With r²SCAN, we obtain for monoclinic AgS₄Y₅ (C2/m, monoclinic) an optical absorption per unit volume of a small spherical particle in water between 400 and 700 nm of 40 μm²/μm³ and an optical absorption per unit volume of a small spherical particle in water between 700 and 1350 nm of 6.8 μm²/μm³.
With r2SCAN+rVV10, we obtain for C28H32N16 (P-1) a computed min. direct gap of 3.72 eV.